First-principles data

PBEsol on HSE06 geometries gives an O vacancy (charge 0; 2.1 Å into the amorphous SiO2 from the SiO2/HfO2 interface nearest the channel's upper face; nearest its centre are Si at 1.3 Å, Si at 1.3 Å and O at 2.2 Å) in a stack of HfO2/SiO2 gate stack on Si(001) (remark: atoms' shifts narrowly missed their lab check; one small model of the interface) an initial-state O 1s binding-energy shift caused by the defect (one atom 2.7 Å from the defect's centre) of -0.06 eV, an initial-state Si 2p binding-energy shift caused by the defect (one atom 3.4 Å from the defect's centre) of 0.08 eV, an initial-state O 1s binding-energy shift caused by the defect (one atom 3.5 Å from the defect's centre, the lower in value of 2 sorts there) of -0.05 eV, an initial-state O 1s binding-energy shift caused by the defect (one atom 3.5 Å from the defect's centre, the higher in value of 2 sorts there) of 0.04 eV, an initial-state O 1s binding-energy shift caused by the defect (one atom 3.6 Å from the defect's centre) of 0.01 eV and an initial-state Si 2p binding-energy shift caused by the defect (one atom 3.6 Å from the defect's centre) of 0.02 eV.

PBEsol on HSE06+D3(BJ) geometries predicts that an O dangling bond (backed by three Hf) (charge +1; 1.5 Å into the amorphous HfO2 from the interface; nearest its centre are O at 0.0 Å, O at 1.5 Å and Hf at 2.2 Å) in a stack of a-HfO2 on monolayer MoS2 (remark: atoms' shifts narrowly missed their lab check; one small model of the interface; the defect has rebonded away from its first site) has an initial-state O 1s binding-energy shift caused by the defect (one atom 2.9 Å from the defect's centre, the higher in value of 2 sorts there) of 0.45 eV, an initial-state Hf 4f binding-energy shift caused by the defect (one atom 3.0 Å from the defect's centre) of 0.37 eV, an initial-state S 2p binding-energy shift caused by the defect (one atom 3.1 Å from the defect's centre) of -0.03 eV, an initial-state O 1s binding-energy shift caused by the defect (one atom 3.1 Å from the defect's centre) of 0.58 eV, an initial-state O 1s binding-energy shift caused by the defect (one atom 3.2 Å from the defect's centre) of 0.34 eV and an initial-state Hf 4f binding-energy shift caused by the defect (one atom 3.4 Å from the defect's centre) of 0.51 eV.

PBEsol on HSE06 geometries gives a Ge dangling bond (backed by three Ge) (charge -1; 0.5 Å into the Ge from the interface; nearest its centre are Ge at 0.0 Å, Ge at 2.5 Å and Ge at 2.5 Å) in a stack of GeO2 on Ge(111) (remark: atoms' shifts narrowly missed their lab check; one small model of the interface) an initial-state O 1s binding-energy shift caused by the defect (one atom 4.3 Å from the defect's centre) of -0.23 eV.

PBEsol on HSE06 geometries gives interstitial O (charge -2; 0.3 Å into the amorphous Al2O3 from the interface; nearest its centre are O at 0.0 Å, Al at 1.8 Å and Al at 1.8 Å) in a stack of amorphous Al2O3 on amorphous InGaZn4O7 (remark: atoms' shifts narrowly missed their lab check; one small model of the interface; includes a wider rearrangement of the stack; atoms move off their sites) an initial-state O 1s binding-energy shift caused by the defect (one atom 3.1 Å from the defect's centre, the higher in value of 2 sorts there) of -0.21 eV, an initial-state O 1s binding-energy shift caused by the defect (one atom 3.2 Å from the defect's centre) of -0.60 eV, an initial-state Al 2p binding-energy shift caused by the defect (one atom 3.4 Å from the defect's centre) of -0.86 eV and an initial-state Zn 2p binding-energy shift caused by the defect (one atom 3.4 Å from the defect's centre) of -0.13 eV.

PBEsol on HSE06 geometries gives an O vacancy (charge +2; 1.9 Å into the amorphous HfO2 from the interface; nearest its centre are O at 0.5 Å, Hf at 1.8 Å and Hf at 2.0 Å) in a stack of a-HfO2/a-InGaZnO4 stack (remark: atoms' shifts narrowly missed their lab check; one small model of the interface; includes a wider rearrangement of the stack; atoms move off their sites; the defect has rebonded away from its first site) an initial-state O 1s binding-energy shift caused by the defect (one atom 3.5 Å from the defect's centre, the lower in value of 2 sorts there) of -0.36 eV, an initial-state O 1s binding-energy shift caused by the defect (one atom 3.5 Å from the defect's centre, the higher in value of 2 sorts there) of 0.17 eV, an initial-state O 1s binding-energy shift caused by the defect (one atom 3.6 Å from the defect's centre, the lower in value of 2 sorts there) of -0.07 eV and an initial-state O 1s binding-energy shift caused by the defect (one atom 3.6 Å from the defect's centre, the higher in value of 2 sorts there) of 0.52 eV.

PBEsol on HSE06 geometries predicts that a Ga vacancy with added 2 H (charge +1; 2.1 Å into the amorphous InGaZnO4 from the interface; nearest its centre are H at 1.0 Å, H at 1.2 Å and O at 1.7 Å) in a stack of a-SiO2/a-InGaZnO4 stack (remark: atoms' shifts narrowly missed their lab check; one small model of the interface; includes a wider rearrangement of the stack; an unsure alignment; atoms move off their sites) has an initial-state O 1s binding-energy shift caused by the defect (one atom 4.0 Å from the defect's centre) of 1.04 eV and an initial-state O 1s binding-energy shift caused by the defect (one atom 4.1 Å from the defect's centre) of -0.31 eV.

PBEsol on HSE06 geometries predicts that an O vacancy (charge +2; 0.6 Å into the amorphous SiO2 from the interface; nearest its centre are O at 1.6 Å, Si at 1.8 Å and O at 1.9 Å) in a stack of m-HfO2(001) on a-SiO2 (remark: atoms' shifts narrowly missed their lab check; one small model of the interface; atoms move off their sites) has an initial-state O 1s binding-energy shift caused by the defect (one atom 1.6 Å from the defect's centre) of 2.29 eV, an initial-state Si 2p binding-energy shift caused by the defect (one atom 1.8 Å from the defect's centre) of 1.51 eV, an initial-state O 1s binding-energy shift caused by the defect (one atom 1.9 Å from the defect's centre) of 0.77 eV, an initial-state Hf 4f binding-energy shift caused by the defect (one atom 2.3 Å from the defect's centre) of 0.75 eV, an initial-state O 1s binding-energy shift caused by the defect (one atom 2.4 Å from the defect's centre) of 0.94 eV and an initial-state Si 2p binding-energy shift caused by the defect (one atom 2.5 Å from the defect's centre) of 1.34 eV.

PBEsol on HSE06 geometries predicts that an O vacancy (charge -1; spin moment 1 μB; at the interface; nearest its centre are Al at 2.1 Å, Hf at 2.1 Å and Zr at 2.1 Å) in a stack of orthorhombic Hf0.5Zr0.5O2(100) on amorphous Al2O3 (remark: atoms' shifts narrowly missed their lab check; one small model of the interface; the alloy is an ordered stand-in) has an initial-state O 1s binding-energy shift caused by the defect (one atom 3.2 Å from the defect's centre) of -0.13 eV, an initial-state O 1s binding-energy shift caused by the defect (one atom 3.4 Å from the defect's centre, the lower in value of 2 sorts there) of -0.42 eV, an initial-state O 1s binding-energy shift caused by the defect (one atom 3.4 Å from the defect's centre, the higher in value of 2 sorts there) of -0.26 eV and an initial-state O 1s binding-energy shift caused by the defect (one atom 3.5 Å from the defect's centre) of -0.19 eV.

PBEsol on HSE06 geometries gives an O vacancy (charge 0; 2.2 Å into the amorphous SiO2 from the Si/SiO2 interface at the channel's upper face; nearest its centre are Si at 1.2 Å, Si at 1.4 Å and O at 2.2 Å) in a stack of ZrO2/SiO2 gate stack on Si(001) (remark: atoms' shifts narrowly missed their lab check; one small model of the interface) an initial-state O 1s binding-energy shift caused by the defect (one atom 3.9 Å from the defect's centre) of 0.00 eV.

PBEsol on HSE06 geometries gives interstitial H (charge +1; 4.9 Å into the amorphous Al2O3 from the interface; nearest its centre are H at 0.0 Å, O at 1.0 Å and O at 1.4 Å) in a stack of a-HfO2/a-Al2O3 stack (remark: atoms' shifts narrowly missed their lab check; one small model of the interface) an initial-state O 1s binding-energy shift caused by the defect (one atom 2.6 Å from the defect's centre, the higher in value of 2 sorts there) of 0.73 eV, an initial-state Al 2p binding-energy shift caused by the defect (one atom 2.7 Å from the defect's centre) of 0.43 eV, an initial-state O 1s binding-energy shift caused by the defect (one atom 2.8 Å from the defect's centre) of 0.35 eV, an initial-state Al 2p binding-energy shift caused by the defect (one atom 2.8 Å from the defect's centre) of 0.52 eV, an initial-state O 1s binding-energy shift caused by the defect (one atom 3.2 Å from the defect's centre) of 0.35 eV and an initial-state O 1s binding-energy shift caused by the defect (one atom 3.3 Å from the defect's centre, the 3rd highest in value of 3 sorts there) of 0.04 eV.

PBEsol on HSE06 geometries predicts that a Si dangling bond (backed by three Si) (charge -1; 0.2 Å into the Si from the Si/SiO2 interface at the channel's upper face; nearest its centre are Si at 0.0 Å, Si at 2.4 Å and Si at 2.4 Å) in a stack of Al2O3/SiO2 gate stack on Si(001) (remark: atoms' shifts narrowly missed their lab check; one small model of the interface) has an initial-state O 1s binding-energy shift caused by the defect (one atom 3.9 Å from the defect's centre) of -0.25 eV, an initial-state Si 2p binding-energy shift caused by the defect (mean over 2 atoms 3.9 Å from the defect's centre) of -0.37 eV, an initial-state O 1s binding-energy shift caused by the defect (mean over 2 atoms 4.0 Å from the defect's centre) of -0.29 eV, an initial-state Si 2p binding-energy shift caused by the defect (one atom 4.0 Å from the defect's centre) of -0.37 eV, an initial-state Si 2p binding-energy shift caused by the defect (one atom 4.1 Å from the defect's centre) of -0.35 eV and an initial-state Si 2p binding-energy shift caused by the defect (one atom 4.2 Å from the defect's centre) of -0.30 eV.

PBEsol on HSE06 geometries gives an O vacancy (charge 0; 6.6 Å into the amorphous HfO2 from the interface; nearest its centre are Hf at 1.6 Å, Hf at 2.0 Å and Hf at 2.4 Å) in a stack of HfO2 on (001) silicon (remark: atoms' shifts narrowly missed their lab check; one small model of the interface) an initial-state O 1s binding-energy shift caused by the defect (mean over 3 atoms 2.9 Å from the defect's centre) of 0.15 eV, an initial-state O 1s binding-energy shift caused by the defect (one atom 3.0 Å from the defect's centre) of 0.05 eV, an initial-state O 1s binding-energy shift caused by the defect (one atom 3.1 Å from the defect's centre) of 0.02 eV, an initial-state O 1s binding-energy shift caused by the defect (one atom 3.2 Å from the defect's centre) of -0.03 eV, an initial-state O 1s binding-energy shift caused by the defect (one atom 3.3 Å from the defect's centre) of -0.01 eV and an initial-state Hf 4f binding-energy shift caused by the defect (one atom 3.5 Å from the defect's centre) of 0.02 eV.

PBEsol on HSE06 geometries gives an As dangling bond (backed by two Ga) with added Cl (charge 0; 0.5 Å into the GaAs from the interface; nearest its centre are As at 1.5 Å, Cl at 1.5 Å and Ga at 2.4 Å) in a stack of Al2O3/As-terminated GaAs(001) (remark: atoms' shifts narrowly missed their lab check; one small model of the interface; the passivant doesn't stay bonded at the defect; the defect has rebonded away from its first site) an initial-state O 1s binding-energy shift caused by the defect (one atom 4.1 Å from the defect's centre) of 0.00 eV, an initial-state Ga 2p binding-energy shift caused by the defect (one atom 4.2 Å from the defect's centre) of -0.04 eV, an initial-state As 3d binding-energy shift caused by the defect (one atom 4.3 Å from the defect's centre) of -0.07 eV, an initial-state O 1s binding-energy shift caused by the defect (one atom 4.4 Å from the defect's centre) of -0.32 eV, an initial-state As 3d binding-energy shift caused by the defect (one atom 4.5 Å from the defect's centre) of 0.05 eV and an initial-state Al 2p binding-energy shift caused by the defect (one atom 4.9 Å from the defect's centre) of 0.24 eV.

PBEsol on HSE06 geometries predicts that an O vacancy with added NH (charge +2; 0.4 Å into the amorphous In3GaZn2O8 from the interface; nearest its centre are H at 1.7 Å, N at 1.7 Å and O at 1.9 Å) in a stack of amorphous HfO2 on amorphous In3GaZn2O8 (remark: atoms' shifts narrowly missed their lab check; one small model of the interface; includes a wider rearrangement of the stack; the passivant doesn't stay bonded at the defect; a lower structure may be missing) has an initial-state O 1s binding-energy shift caused by the defect (one atom 1.9 Å from the defect's centre) of 1.27 eV, an initial-state O 1s binding-energy shift caused by the defect (one atom 2.2 Å from the defect's centre) of 0.45 eV, an initial-state Zn 2p binding-energy shift caused by the defect (one atom 2.3 Å from the defect's centre) of 0.41 eV, an initial-state O 1s binding-energy shift caused by the defect (one atom 2.4 Å from the defect's centre) of 0.23 eV, an initial-state Hf 4f binding-energy shift caused by the defect (one atom 2.7 Å from the defect's centre) of 0.14 eV and an initial-state In 3d binding-energy shift caused by the defect (one atom 2.7 Å from the defect's centre) of 0.26 eV.

PBEsol on HSE06 geometries gives interstitial C (charge +1; spin moment 1 μB; 3.5 Å into the amorphous SiO2 from the interface; nearest its centre are C at 0.0 Å, O at 1.1 Å and O at 2.8 Å) in a stack of SiO2/4H-SiC(1-100) (remark: atoms' shifts narrowly missed their lab check; one small model of the interface; atoms move off their sites) an initial-state O 1s binding-energy shift caused by the defect (one atom 3.4 Å from the defect's centre) of 0.28 eV, an initial-state Si 2p binding-energy shift caused by the defect (one atom 3.4 Å from the defect's centre) of 0.56 eV, an initial-state O 1s binding-energy shift caused by the defect (mean over 2 atoms 3.6 Å from the defect's centre) of 0.45 eV, an initial-state Si 2p binding-energy shift caused by the defect (one atom 3.6 Å from the defect's centre) of 0.27 eV, an initial-state Si 2p binding-energy shift caused by the defect (one atom 3.7 Å from the defect's centre) of 0.43 eV and an initial-state C 1s binding-energy shift caused by the defect (one atom 3.8 Å from the defect's centre) of 0.84 eV.

PBEsol on r2SCAN geometries predicts that interstitial H (2.1 Å into the monoclinic HfO2(010) from the electrode's outer plane; nearest its centre are H at 0.0 Å, O at 1.0 Å and O at 1.7 Å) in a stack of TiN(001)/m-HfO2(010)/TiN(001) stack with 7.5 extra O atoms per nm² (remark: atoms' shifts narrowly missed their lab check; one small model of the interface) has an initial-state O 1s binding-energy shift caused by the defect (one atom 1.0 Å from the defect's centre) of 0.67 eV, an initial-state O 1s binding-energy shift caused by the defect (one atom 1.7 Å from the defect's centre) of 0.08 eV, an initial-state O 1s binding-energy shift caused by the defect (one atom 2.2 Å from the defect's centre) of 0.08 eV, an initial-state O 1s binding-energy shift caused by the defect (one atom 2.4 Å from the defect's centre) of 0.06 eV, an initial-state Ti 2p binding-energy shift caused by the defect (one atom 2.5 Å from the defect's centre) of 0.07 eV and an initial-state N 1s binding-energy shift caused by the defect (one atom 2.5 Å from the defect's centre) of 0.16 eV.

PBEsol on HSE06 geometries predicts that interstitial H (charge +1; 1.2 Å into the amorphous SiO2 from the interface; nearest its centre are H at 0.0 Å, O at 1.0 Å and Si at 2.3 Å) in a stack of SiO2/Si0.75Ge0.25(110) strained to Si (remark: atoms' shifts narrowly missed their lab check; one small model of the interface) has an initial-state O 1s binding-energy shift caused by the defect (one atom 1.0 Å from the defect's centre) of 2.88 eV, an initial-state Si 2p binding-energy shift caused by the defect (one atom 2.3 Å from the defect's centre) of 1.24 eV, an initial-state O 1s binding-energy shift caused by the defect (mean over 2 atoms 2.5 Å from the defect's centre, the lower in value of 2 sorts there) of 0.57 eV, an initial-state O 1s binding-energy shift caused by the defect (one atom 2.5 Å from the defect's centre, the higher in value of 2 sorts there) of 0.70 eV, an initial-state Si 2p binding-energy shift caused by the defect (one atom 2.5 Å from the defect's centre) of 0.89 eV and an initial-state O 1s binding-energy shift caused by the defect (one atom 2.7 Å from the defect's centre) of 0.96 eV.

PBEsol on HSE06 geometries gives an O vacancy (charge 0; 0.8 Å into the β-Ga2O3 from the interface; nearest its centre are Ga at 1.5 Å, Ga at 1.9 Å and Ga at 2.3 Å) in a stack of β-Ga2O3(-201) capped with amorphous Al2O3 (remark: atoms' shifts narrowly missed their lab check; one small model of the interface; the glass has partly ordered) an initial-state O 1s binding-energy shift caused by the defect (one atom 3.2 Å from the defect's centre) of -0.24 eV, an initial-state Ga 2p binding-energy shift caused by the defect (one atom 3.4 Å from the defect's centre) of 0.10 eV and an initial-state Ga 2p binding-energy shift caused by the defect (one atom 3.5 Å from the defect's centre) of 0.02 eV.

PBEsol on HSE06 geometries predicts that an O vacancy with added N (charge +4; spin moment 1 μB; 0.3 Å into the amorphous HfO2 from the interface; nearest its centre are N at 0.0 Å, O at 1.3 Å and O at 1.4 Å) in a stack of a-HfO2/a-InGa3Zn2O8 stack (remark: atoms' shifts narrowly missed their lab check; one small model of the interface; includes a wider rearrangement of the stack; atoms move off their sites) has an initial-state O 1s binding-energy shift caused by the defect (one atom 1.3 Å from the defect's centre) of 2.40 eV, an initial-state O 1s binding-energy shift caused by the defect (one atom 1.4 Å from the defect's centre) of 2.11 eV, an initial-state Hf 4f binding-energy shift caused by the defect (one atom 2.2 Å from the defect's centre) of 0.19 eV, an initial-state Zn 2p binding-energy shift caused by the defect (one atom 2.7 Å from the defect's centre) of 0.44 eV, an initial-state O 1s binding-energy shift caused by the defect (one atom 2.8 Å from the defect's centre) of 0.36 eV and an initial-state O 1s binding-energy shift caused by the defect (one atom 2.9 Å from the defect's centre, the lower in value of 2 sorts there) of -0.14 eV.

PBEsol on HSE06+D3(BJ) geometries gives an O vacancy (charge +2; 4.2 Å into the amorphous HfO2 from the interface; nearest its centre are O at 1.8 Å, Hf at 2.3 Å and O at 2.4 Å) in a stack of a-HfO2 on monolayer WS2 (remark: atoms' shifts narrowly missed their lab check; one small model of the interface) an initial-state O 1s binding-energy shift caused by the defect (one atom 1.8 Å from the defect's centre) of 1.03 eV, an initial-state Hf 4f binding-energy shift caused by the defect (one atom 2.3 Å from the defect's centre) of 0.49 eV, an initial-state O 1s binding-energy shift caused by the defect (one atom 2.4 Å from the defect's centre, the lower in value of 2 sorts there) of 0.52 eV, an initial-state O 1s binding-energy shift caused by the defect (one atom 2.4 Å from the defect's centre, the higher in value of 2 sorts there) of 0.82 eV, an initial-state Hf 4f binding-energy shift caused by the defect (one atom 2.4 Å from the defect's centre) of 0.53 eV and an initial-state Hf 4f binding-energy shift caused by the defect (one atom 2.5 Å from the defect's centre) of 0.73 eV.

PBEsol on HSE06+D3(BJ) geometries gives an O dangling bond (backed by two Al) (charge -1; 1.1 Å into the amorphous Al2O3 from the interface; nearest its centre are O at 0.0 Å, Al at 1.7 Å and Al at 1.7 Å) in a stack of a-Al2O3 on monolayer MoS2 (remark: atoms' shifts narrowly missed their lab check; one small model of the interface; includes a wider rearrangement of the stack) an initial-state O 1s binding-energy shift caused by the defect (one atom 3.0 Å from the defect's centre, the 3rd highest in value of 3 sorts there) of -0.37 eV, an initial-state O 1s binding-energy shift caused by the defect (one atom 3.0 Å from the defect's centre, the 2nd highest in value of 3 sorts there) of -0.28 eV, an initial-state O 1s binding-energy shift caused by the defect (one atom 3.0 Å from the defect's centre, the highest in value of 3 sorts there) of 0.22 eV, an initial-state O 1s binding-energy shift caused by the defect (one atom 3.1 Å from the defect's centre, the lower in value of 2 sorts there) of -0.93 eV, an initial-state O 1s binding-energy shift caused by the defect (one atom 3.1 Å from the defect's centre, the higher in value of 2 sorts there) of -0.34 eV and an initial-state S 2p binding-energy shift caused by the defect (one atom 3.1 Å from the defect's centre) of -0.27 eV.

PBEsol on HSE06 geometries predicts that an O vacancy with added 2 H (charge +4; 2.0 Å into the amorphous Al2O3 from the interface; nearest its centre are O at 1.2 Å, H at 1.7 Å and Al at 1.8 Å) in a stack of a-Al2O3/a-SiO2 stack (remark: atoms' shifts narrowly missed their lab check; one small model of the interface; includes a wider rearrangement of the stack; an unsure alignment; atoms move off their sites; the passivant doesn't stay bonded at the defect) has an initial-state O 1s binding-energy shift caused by the defect (one atom 2.7 Å from the defect's centre) of 2.14 eV, an initial-state O 1s binding-energy shift caused by the defect (one atom 3.0 Å from the defect's centre) of 3.64 eV, an initial-state Al 2p binding-energy shift caused by the defect (one atom 3.1 Å from the defect's centre) of 3.45 eV, an initial-state O 1s binding-energy shift caused by the defect (one atom 3.3 Å from the defect's centre) of 2.49 eV, an initial-state Al 2p binding-energy shift caused by the defect (one atom 3.3 Å from the defect's centre) of 1.99 eV and an initial-state Si 2p binding-energy shift caused by the defect (one atom 3.3 Å from the defect's centre) of 3.19 eV.

PBEsol on HSE06 geometries predicts that an O vacancy (charge 0; 4.2 Å into the amorphous ZrO2 from the interface; nearest its centre are Zr at 1.8 Å, Zr at 1.9 Å and O at 1.9 Å) in a stack of a-ZrO2/a-Al2O3 stack (remark: atoms' shifts narrowly missed their lab check; one small model of the interface; includes a wider rearrangement of the stack) has an initial-state O 1s binding-energy shift caused by the defect (one atom 3.6 Å from the defect's centre) of -0.33 eV, an initial-state Zr 3d binding-energy shift caused by the defect (one atom 3.6 Å from the defect's centre) of -0.24 eV, an initial-state O 1s binding-energy shift caused by the defect (one atom 3.7 Å from the defect's centre, the 3rd highest in value of 3 sorts there) of -0.43 eV, an initial-state O 1s binding-energy shift caused by the defect (one atom 3.7 Å from the defect's centre, the 2nd highest in value of 3 sorts there) of -0.09 eV and an initial-state O 1s binding-energy shift caused by the defect (one atom 3.7 Å from the defect's centre, the highest in value of 3 sorts there) of 0.24 eV.